Computed values

[r2SCAN] hexagonal Y2Fe3Al (space group P63/mmc): V/N = 18 Å³/atom